Calculated properties

- Y2Ge [Amm2, No. 38]: r2SCAN D_calc 5.19 g/cc, formation energy with respect to competing phases 76 meV/atom, atomization energy per atom 4.79 eV per atom, D(E_F) 0.45 per eV per atom
- La2PdAg2Bi4 [P4mm]: r2SCAN+rVV10 D_calc 9.93 g/cc, formation energy with respect to competing phases 74 meV/atom, atomization energy per atom 3.88 eV per atom, D(E_F) 0.35 per eV per atom
- BaCdSb2 [P42/mmc]: r2SCAN D_calc 5.88 g/cc, formation energy with respect to competing phases 144 meV/atom, atomization energy per atom 2.68 eV per atom, D(E_F) 0.40 per eV per atom [lab value: BaCdSb2 (SrZnBi2 type, I4/mmm): density = 6.56 g/cm³ (single crystal, X-ray density, X-ray diffraction)]
- CaBi2ZrS6 [C2]: r2SCAN D_calc 4.63 g/cc, formation energy with respect to competing phases 50 meV/atom, atomization energy per atom 4.20 eV per atom
- NiMnSc6 [Imm2, No. 44]: r2SCAN D_calc 3.82 g/cc, formation energy with respect to competing phases 35 meV/atom, atomization energy per atom 4.13 eV per atom, D(E_F) 0.95 per eV per atom
- LaGeNbSe5 [P-1, No. 2]: r2SCAN+rVV10 D_calc 5.62 g/cc, formation energy with respect to competing phases 77 meV/atom, atomization energy per atom 4.71 eV per atom, D(E_F) 0.13 per eV per atom
- CrGa2ScSe6 [P21/m, No. 11]: r2SCAN+rVV10 D_calc 4.80 g/cc, formation energy with respect to competing phases 5 meV/atom, atomization energy per atom 4.08 eV per atom
- strontium mononitride (SrN) [C2/m, No. 12]: r2SCAN D_calc 3.98 g/cc, formation energy with respect to competing phases -16 meV/atom